DFT results

According to vdW-DF2, HgZnS$_2$ (Pmc2$_1$) (remark: doubtful: it includes the strain energy of another functional's geometry) has a mixing enthalpy with respect to P63mc ZnS and P63mc HgS of 16.90 meV atom⁻¹.